First-principles data

PBEsol+DMFT run on trigonal Ni7Cu2 intermetallic in P-31m, neutral vacant copper site (Va_Cu), 27-atom cell finished: largest paramagnetic-state d-shell local moment at long times = 0.435 μ_B, maximum equal-time d-shell moment = 1.041 μ_B
SevenNet-0 (machine-learned potential) run on monoclinic platinum iron silicide Pt2Fe3Si2 in C2/m finished: Debye temperature ΘD from the average sound velocity = 273.0 K